Within LAK on r2SCAN geometries, an O atom (bonded to 2 In and 1 Zn; 3.67 Å from the defect) at an O vacancy holding one H (charge -1; as H on metal; the missing O was bonded to 1 In, 1 Ga and 2 Zn; nearest metals Zn at 1.7 Å, Ga at 2.0 Å, Zn at 2.3 Å, In at 2.5 Å and Zn at 3.2 Å) in a-InGaZnO₄ (low density, 4.75 g/cc) (remark: such values missed their lab check; a learned potential made the glass; it may ionize in a larger cell; metals trap two of the electrons, and in HSE06 such forms are almost never as stable as charge +1) is found to have a ¹⁷O NMR quadrupolar coupling parameter C_Q of -5.07 MHz.